compound & symmetry & system & theory & mean width of the phonons, as a share of their frequency, at 300 K by the Boltzmann equation in a learned potential, with one element's mass changed [%] \\
\hline
LiLuO₂ (lithium lutetium oxide) & I4₁/amd & temperature: 300, mass of: Li, mass: 23.0 & Boltzmann equation in PET-MAD, on a structure that the potential relaxed and DFT didn't, with Li's mass set to 23 & 26.08 \\